Simulation summary

r2SCAN ΔSCF on r2SCAN+rVV10 geometries predicts that a surface Al atom (bonded to 3 N, and to C of the adsorbate; 1.6 Å below the adsorbate-free surface's top heavy atom) beside reacted ZnEt2 (split into C2H5Zn (on F) and C2H5 (on Al)) on AlN(0001) with 75% F coverage relative to the top-layer Al sites (coverage = 1.00/nm2) (remark: its lab check passed, but had no case like this; the slab has an unscreened polarization field; the slab's own field lowers the top's lines by roughly 0.55 eV against the substrate's; other products may be lower) has an aluminum 2p3/2 core-electron binding energy shift (ΔCEBE) from the same level in the substrate of -0.91 eV and an Al 2p3/2 CLS in the initial-state approximation, relative to the substrate peak of -1.01 eV.